We ran r2SCAN+rVV10 with HSE06 band edges on Li on Sr's site in Sr3AlP3 (Cmce) (site 8f at 0 0.17 0.15) (remark: further charges may be stable) and found that its transition level above valence band (0/-1) is 0.39 eV and its transition level below conduction band (0/-1) is 1.41 eV.
When an O-for-N substitution in Ga₃N₄Sc (Cm) (2a site at (0.56, 0, 0.24)) is calculated with r2SCAN with HSE06 band edges, the transition level above valence band (+1/0) is 3.36 eV and the transition level below conduction band (+1/0) is 0.02 eV.
When the Mn_Sb + Sb_Mn antisite pair in FMnSbSr (P4/nmm) (charge: 0) is calculated with r²SCAN, the energy to exchange two nearby atoms is 5.10 eV.
When Pt₂SbTe₃ (P3̄m1) is calculated with r2SCAN+rVV10, the layer strain when freed is -0.7 %, the layer spacing in the crystal is 5.18 Å and the shortest contact between layers is 3.34 Å.
We ran r²SCAN on the (100) surface of ScZrIn2 (P4/mmm) (ending in half a plane of In over ScZr) and found that its surface energy is 1.4 J/m2.
We ran r²SCAN on Ge₄IrRh₃(001) (Pm) (outermost layer Ge, subsurface Rh and Ir) and found that its work function is 4.6 eV.
When C on Ga's site next to a vacancy of N in wurtzite GaN (P63mc) is calculated with HSE (remark: C_Ga–v_N can rearrange into a lower defect), the metastable transition level above valence band (+4/+3) is 0.59 eV, the metastable transition level below conduction band (+4/+3) is 2.61 eV, the metastable transition level above valence band (+3/+2) is 0.37 eV and the metastable transition level below conduction band (+3/+2) is 2.83 eV.
When CoF₂O₆S₂ (P3̄) is calculated with r2SCAN+U+rVV10, the exfoliation energy is 12.3 meV/Å², the exfoliation energy is 24 meV/atom, the layer ionisation energy is 7.56 eV and the layer electron affinity is 3.80 eV.
We ran r2SCAN+rVV10 with HSE06 band edges on a Sn-for-As substitution in As₂Se₃ (C2/m) (most favourable growth environment for this defect, position 4i, (x, y, z) = (0.3, 0, 0.86)) (remark: further charges may be stable) and found that its formation energy with Fermi level in mid gap is 0.36 eV.
We ran r²SCAN on the dilute limit of Mo doping in Sn₂Zr (Fddd) (remark: it replaces Zr; with a chemical potential of -1.31 eV for the replaced atom) and found that its heat of solution from its element is 0.96 eV.
We ran r²SCAN on kyanite-type Al₂GeO₅(001) (outermost layer 2 O, subsurface Al, from the bulk band edges) and found that its electron affinity is 3.3 eV.
When the (0001) surface of YZrAs2 (R-3m) (ending in half a plane of Y over As) is calculated with r²SCAN, the work function is 2.7 eV.
When the (001) surface of SmSF (P4/nmm) (ending in S over Sm) is calculated with r²SCAN (remark: 4f levels left out), the theoretical gap at face is 1.65 eV.
We ran r2SCAN with HSE06 band edges on an Al monovacancy in 2H-AlCuO₂ (P6₃/mmc) (remark: further charges may be stable) and found that its unpaired electrons (charge -2) is 1 and its unpaired electrons (charge -3) is 0.00.
When an O-for-P substitution in CaGa₂P₂ (P6₃/mmc) (under the most favorable growth conditions for the defect) is calculated with r2SCAN with HSE06 band edges (remark: further charges may be stable), the formation energy with Fermi level in mid gap is 2.03 eV.
When a disordered solid solution of Ge₀.₅Sn₀.₅O₂ (P4₂/mnm) is calculated with HSE, the theoretical band gap with spin-orbit coupling is 3.02 eV and the theoretical gap bowing is 1.09 eV.
We ran r2SCAN with HSE06 band edges on a N-for-O substitution in F₂NaO₂V (P2₁) (2a site (0.41, 0.51, 0.86), most favorable growth conditions for the defect) (remark: further charges may be stable) and found that its formation energy with Fermi level in mid gap is 3.04 eV.
When the La-Al pair (La_{Hf}–Al_{Hf}) in HfO₄Zr (Pc) (modeled as an ordered alloy) is calculated with HSE, the binding energy (positive if they attract) (Fermi level at mid-gap) is 0.18 eV and the binding energy (positive if they attract) (Fermi level at the conduction band's bottom) is 0.18 eV.
When Mo₃Si₄U₂(001) (P2₁/c) (outermost layer half a layer of Mo, subsurface U) is calculated with r²SCAN, the tensile surface stress averaged over directions is 2.3 N/m.
We ran r2SCAN with HSE06 band edges on an O-for-N substitution in CaN₆ (Fddd) (32h site at (0.03, 0.31, 1.0)) and found that its unpaired electrons (charge +1) is 0.00, its unpaired electrons (charge 0) is 1 and its unpaired electrons (charge -1) is 0.00.
When the (100) surface of Sc3P (Pnma) (ending in Sc over P) is calculated with r²SCAN, the tensile surface stress averaged over directions is 1.4 N/m.
When rock-salt SbSc(110) (Fm3̄m) (outermost layer SbSc, subsurface SbSc) is calculated with r2SCAN+rVV10, the outer atoms move out from slab middle (Sc) is -0.23 Å and the outer atoms move out from slab middle (Sb) is 0.19 Å.
We ran r2SCAN with HSE06 band edges on a Se interstitial in Mg₅SSe₄ (Immm) and found that its transition level above valence band (+2/+1) is 0.02 eV, its transition level below conduction band (+2/+1) is 2.68 eV, its transition level above valence band (+1/0) is 0.34 eV and its transition level below conduction band (+1/0) is 2.35 eV.
When skutterudite Ge₃Rh₂Se₃(011̄2) (outermost layer Ge, subsurface Ge₂Se₂) is calculated with r²SCAN, the work function is 4.7 eV.